Calculated properties

Within HSE06, Zr3TiSe8 [Cm] (remark: doubtful: the cell and its end members may not have kept one structure) is found to have an energy of mixing from ZrSe2 and TiSe2 in the P21/m structure of 18.07 meV/atom.
ZrTi3Se8 [Cm] was studied in AM05 (remark: doubtful: it includes the strain energy of another functional's geometry), where its energy of mixing from ZrSe2 and TiSe2 in the P21/m structure equals 13.00 meV/atom.
ZrTiSe4 [P-1] was studied in HSE06 (remark: doubtful: the cell and its end members may not have kept one structure), where its energy of mixing from ZrSe2 and TiSe2 in the P21/m structure equals 27.41 meV/atom.